Formula	Case	Functional	Remark	Result
gaseous Ir(PH3)⁻	triplet, anion of: (phosphine)iridium	r2SCAN-D4//ωB97X-D3(BJ)	the singlet is spin-contaminated, so the true gap is probably about twice this; a ground state's spin is unsure	electronic energy of the singlet relative to the triplet 0.07 eV
dangling bond of As3≡Ga• type near the GaAs(110)/HfO2 interface	1.0 Å into the GaAs from interface 1, the upper (110) face of GaAs against HfO2, total charge 0, reaction: Ga• + H2 → Ga-H + H	LC-ωPBE	one path at one site in one model; the H2 is bound to the site; the released atom ends up bonded, not free; an end point may not be fully relaxed; not checked against measurements	forward barrier 0.74 eV
gas-phase reaction SiH3Br → SiH2 + HBr	-	PBE0-D3(BJ)	not checked against measurements; the saddle lies below the separated products	activation enthalpy at 298 K (one step) 290.9 kJ/mol; activation entropy at 298 K and 1 bar (one step) 28 J/(mol K)
(0001) face of beta-Si3N4 bearing 6.0 NH2 and 6.0 NH species per square nanometre	intact adsorbed Hf(OMe)4, coverage = 0.67/nm2	r2SCAN on r2SCAN+rVV10 geometries	-	shift of the vacuum level by the adsorbate (relative to the adsorbate-free surface) 0.22 eV
neutral Se atom interacting with a neutral Mo atom in vacuum	lowest-energy electronic solution found, head-on encounter, energy as E_CM	scalar-relativistic LDA	not checked against measurements	distance of closest approach (at 1000 eV) 0.625 Å; distance of closest approach (at 3000 eV) 0.4508 Å
(2×1) Si(100) with H on every dimer atom, one each	etch step H2O2(g) → H2O (near the surface, with no covalent bond to it) + O (on its neighbour Si), with the surface's Si-Si parted (the first reaction of H2O2 near the C-Si dimer bond of (*Si)2(*SiH)CH; C in place of the reacting Si atom), simulation cell with a 1.18 nm² cross-section parallel to the surface	RPBE//r2SCAN+rVV10	not checked against measurements	adsorption energy before reaction (negative if bound) 0.08 eV; reaction energy (from the separated reactants to the product) -1.41 eV
gaseous GaFCl	name: chlorofluorogallium	ωB97M-V without VV10//ωB97X-D3(BJ)	not checked against measurements	mean static electronic polarizability 6.72 Å³
gas-phase ion-pair formation e⁻ + TaCl(NMe2) → Ta(NMe2)⁺ + Cl⁻ + e⁻	-	CCSD(T)//ωB97X-D3(BJ)	not checked against measurements; a ground state's spin is unsure	thermochemical threshold energy at 0 K 8.13 eV
gaseous MoO(OSi(OH)(OSiH3)2)(OH)Br2	-	ωB97X-D3(BJ)	-	dipole moment 2.87 D
a single Ru adatom on Nb(110)	-	r2SCAN+rVV10	this method missed its lab check on metal adatoms	adsorption energy from the free atom (negative if bound) -6.257 eV
Mo(110) surface reaction step MoCl5(s) + AlH3(s) → AlH3Cl(s) + MoCl4(s), with (s) denoting an adsorbed surface species	-	optB88-vdW//rev-vdW-DF2	this method puts whole depositions too far uphill; a bond is so stretched that an adsorbate may be little more than its pieces	reaction energy (each species adsorbed separately) -0.91 eV
the gas-phase dissociative electron attachment e⁻ + SnMe2(OH)2 → SnMe2(OH) + OH⁻	-	B2GP-PLYP-D3(BJ)//ωB97X-D3(BJ)	not checked against measurements	thermochemical threshold energy at 0 K 2.30 eV